DFT results

At the GGA-PBEsol level, cubic TlTaO3 [Pm-3m, cubic] shows a crystallographic density D_x of 10.97 g cm⁻³.